Q: What does r²SCAN+rVV10 give for the NH adsorption complex on OH-covered amorphous HfO2, with 6.7 OH groups/nm² (adsorbed as the whole molecule, 0.84 per square nanometre) (remark: not checked against measurements; one small patch, and a learned potential made the glass; a bond of the surface opens)?
A: The adsorption energy (negative if bound) is -2.16 eV.

Q: What does vdW-DF2 give for H2 on 1 ML fcc-site H preadsorbed on Ru(0001) (adsorbed as the whole molecule, 0.99 per square nanometre) (remark: not checked against measurements)?
A: The adsorption energy (negative if bound) is -0.05 eV.

Task: estimate the RPBE//rev-vdW-DF2 result for SiH3Br adsorbate on the silicon-terminated (112) face of tetragonal-phase WSi2 (remark: the same calculation in rev-vdW-DF2 missed its lab check).
Answer: adsorption energy E_ads (negative = bound) 0.15 eV and formation energy (gas-phase references: SiH4, HBr, H2) -0.53 eV

Q: What does rev-vdW-DF2 give for BH2OH on the (110) surface of molybdenum (remark: this method missed its lab check)?
A: The adsorption energy E_ads (negative = bound) is -2.17 eV and the formation energy (gas-phase references: BH3, H2O, H2) is -3.61 eV.

Q: What does rev-vdW-DF2//r²SCAN+rVV10 give for Si2Cl6 adsorbed on bare rutile SnO2(110) (coverage 0.78 per nm², intact) (remark: not checked against measurements; depends on the slab's thickness; at best metastable, as a reacted form is lower in r2SCAN+rVV10)?
A: The adsorption energy (negative if bound) is -0.80 eV.

Task: estimate the r²SCAN+rVV10 result for Zr(NEtMe)4 adsorbed on α-cristobalite SiO2(101) with 2.4 OSiMe3 and 2.4 OH per nm² (adsorbed as the whole molecule, 0.61 per square nanometre) (remark: not checked against measurements; one of several forms of this termination).
Answer: adsorption energy (negative if bound) -0.91 eV

Q: What does r²SCAN+rVV10 give for HN(CH3)2 on clean Cu(111) (adsorbed as the whole molecule, 1.14 per square nanometre) (remark: this method missed its lab check)?
A: The adsorption energy (negative if bound) is -1.06 eV.

Task: estimate the vdW-DF2 result for adsorbed pyridine on the bare Pt(111) surface (adsorbed as the whole molecule, 0.94 per square nanometre) (remark: the same calculation in r2SCAN+rVV10 missed its lab check).
Answer: adsorption energy (negative if bound) -1.04 eV

Task: estimate the vdW-DF2 result for SiMe3(OH) adsorbed on bare Co(0001) (adsorbed as the whole molecule, 1.19 per square nanometre) (remark: the same calculation in r2SCAN+rVV10 missed its lab check).
Answer: adsorption energy (negative if bound) -0.54 eV

Q: What does RPA@PBEsol//r²SCAN+rVV10 give for HCl adsorbed on β-Si3N4(10-10) with 4.5 NH2 and 4.5 NH per nm² (coverage 0.76 per nm², intact) (remark: not checked against measurements; at best metastable, as a reacted form is lower in r2SCAN+rVV10)?
A: The adsorption energy (negative if bound) is -0.13 eV.

Q: What does rev-vdW-DF2 give for Ni(EtCp)2 adsorbed on Si-terminated NiSi2(111) (remark: this method missed its lab check)?
A: The adsorption energy E_ads (negative = bound) is -1.56 eV and the E_form (ref. Ni(s), CH4(g), H2(g)) is 13.56 eV.

Q: What does HSE06-D3//r²SCAN+rVV10 give for atomic Cl adsorbed on Si(100)-(2×1), with one Br on each dimer atom (coverage 0.85 per nm²) (remark: not checked against measurements)?
A: The adsorption energy (negative if bound) is -1.37 eV and the adsorption energy using one-half the total energy of free Cl2 as the zero is -0.06 eV.